| compound | space group | method | result |
|---|---|---|---|
| BaTi₂Sb₂S | P4/mmm | PBE | magnetization M 0.27 μB per atom |
| InB₃P₄ | P4̄3m | PBE | bulk modulus B0 117 GPa |